Calculated properties

* ST12 Ge (001), 7.0 Å film, hydrogen-capped: PET-OMAD-S (machine-learned potential) excess energy per unit surface area vs. the bulk and free H2 molecules 0.432 J/m²
* monoclinic ordered Si0.5Ge0.5 (001) (C2/m, #12), 20.1 Å film, hydrogen-capped: LDA (remark: doubtful: it includes the strain energy of another functional's geometry) excess energy per unit surface area vs. the bulk and free H2 molecules 0.144 J/m²
* diamond cubic Si (Fd-3m), (111) surface, 9.4 Å film, hydrogen-capped: PBE excess energy per unit surface area vs. the bulk and free H2 molecules 0.114 J/m²